At the r2SCAN+D4 level, BaCa5Ga2O2 (I4/mmm) shows a volume of 23 Å³ per atom. According to r2SCANh, AgMoFr₂Br₆ (Fm3̄m, #225) has a volume of 33 Å³ per atom.